Computed values

- thallium selenite (Tl2SeO3) (#147): DFT-r2SCAN optical dielectric constant 4.59
- RbAc2CuTeSe3 (Cmcm): DFT-r2SCAN optical dielectric constant 5.75, lowest zone-center optical phonon frequency -5 cm-1, highest optical phonon frequency for q → 0 including the nonanalytic term 209 cm-1
- BaLa2MgO5 (#140): DFT-r2SCAN optical dielectric constant 4.23, lowest zone-center optical phonon frequency 70 cm-1, highest optical phonon frequency for q → 0 including the nonanalytic term 683 cm-1, average frequency ω_avg of the polar lattice vibrations 142 cm-1
- 3R-zirconium dichloride: DFT-r2SCAN optical dielectric constant 8.68
- half-Heusler ZrPdSn: DFT-r2SCAN optical dielectric constant 18.31, lowest zone-center optical phonon frequency 173 cm-1, maximum vibrational wavenumber 215 cm-1
- BaSn2Te2S (#44): DFT-r2SCAN optical dielectric constant 17.43, lowest zone-center optical phonon frequency -80 cm-1, highest optical phonon frequency for q → 0 including the nonanalytic term 173 cm-1
- Rb3LuGe3O9 (#1): DFT-r2SCAN optical dielectric constant 2.84, lowest zone-center optical phonon frequency 24 cm-1, highest optical phonon frequency for q → 0 including the nonanalytic term 841 cm-1
- K8Cr4UO18(NO3)2 (P-1): DFT-r2SCAN optical dielectric constant 2.76, frequency of the lowest-lying optical mode 47 cm-1, highest optical phonon frequency for q → 0 including the nonanalytic term 1425 cm-1, reciprocal effective permittivity for polarons (1/ε∞ − 1/ε0) 0.220